Calculations on a C atom (in C3H7Cl2Si; bonded to 2 H and 2 C) of reacted Si(nPr)Cl3 (split into C3H7Cl2Si (on O) and Cl (on Si)) on dried non-crystalline SiO2 with strained, surface-exposed Si and free OH at an areal density of 1.4 nm⁻² (adsorbate coverage of 0.69 per nm²) with PBEsol ΔSCF on r2SCAN+rVV10 geometries (remark: its lab check passed, but had no case like this; one small patch, and a learned potential made the glass; the surface is metastable, as it has a lower form; other products may be lower) yield a C 1s BE (vs. E_vac of the adsorbate-free surface, one-point calibration to experiment) of 290.65 eV. Calculations on a Zn atom (neighbours O at 1.91, 1.96 and 2.07 Å; H at 1.59 Å; nearest metal Zn at 2.85 Å; 1.59 Å from the defect) at an O vacancy holding one H (charge -1; as H on metal; the missing O was bonded to 1 Ga and 2 Zn; nearest metals Zn at 1.6 Å, Ga at 1.7 Å, Zn at 2.1 Å, Zn at 2.8 Å and Zn at 3.7 Å) in amorphous InGaZnO4 of low density (5.24 g/cm³) with LAK on r2SCAN geometries (remark: such values missed their lab check; a learned potential made the glass; it may ionize in a larger cell; metals trap two of the electrons, and in HSE06 such forms are almost never as stable as charge +1) yield a ⁶⁷Zn quadrupole coupling constant (C_Q) of 21.7 MHz and an asymmetry η_Q of the quadrupole coupling tensor of 0.11. Calculations on isolated Na atom on defective free-standing ML GaSe (one V_Se, upper face) (TS for passing through the sheet) with r2SCAN+rVV10 yield an out-of-plane position relative to the sheet centre plane of -1.85 Å, a Bader charge of Na of 0.79 e, a Na magnetic moment (Hirshfeld) of 0.01 Bohr magnetons, a total magnetic moment of 1 Bohr magnetons, a nearest-neighbour Na–Se distance of 2.48 Å and a nearest-neighbour Na–Ga distance of 2.57 Å. With RPBE//rev-vdW-DF2, we obtain for chlorine-assisted abstraction NH3* + Cl* → NH2* + HCl* on Rh(111) precovered with 4.0 Cl per nm² (slab cell with a surface area of 1.01 nm²) (remark: only an estimate, as no saddle converged) an E_a relative to separately adsorbed reactants of 1.66 eV. Calculations on the gas-phase silylation Co(tmeda)Cl2 + Si2H6 → Co(tmeda)(SiH3)Cl + SiH3Cl (tmeda: tetramethylethylenediamine) with PBE0-D3(BJ)//ωB97X-D3(BJ) (remark: not checked against measurements) yield an enthalpy change of the reaction at 298 K of 62.9 kJ mol⁻¹. Calculations on the first transition state in the aqueous cleavage of the Si-N bond of Si(OH)3-NH2 (a cluster model of silicon nitride) by acid hydrolysis with H3O⁺ (3 further explicit waters, etchant at 1 mol/L, associative path; at this point: Si-O forms) with B3LYP-D4/C-PCM yield a silicon–nitrogen separation along the bond to the leaving group of 1.868 Å, a magnitude of the imaginary wavenumber of 133 cm-1, a r(Si–O, forming) of 2.343 Å and an entering group–reaction centre–leaving group angle of 176 degrees. Calculations on the homogeneous gas-phase ligand-transfer reaction MoOF4 + SiH3N(CH3)2 → MoO(N(CH3)2)F3 + SiH3F with ωB97M-V//ωB97X-D3(BJ) (ωB97X-V for some structures) yield a transmission coefficient κ (Eckart tunneling, highest TS, 100 °C) of 1, a transmission coefficient κ (Eckart tunneling, highest TS, 200 °C) of 1, a transmission coefficient κ (Eckart tunneling, highest TS, 300 °C) of 1 and a transmission coefficient κ (Eckart tunneling, highest TS, 400 °C) of 1. With LAK + Boltzmann transport with a constant mean free path, we obtain for L12 GaPt3 in Pm-3m (after r2SCAN structural relaxation) (remark: the same calculation in r2SCAN missed its lab check; the lattice has imaginary phonons at 295 K in one or more functionals) a low-field Hall coefficient R_0 at T = 295 K of 2.35 ×10⁻¹⁰ m³/C.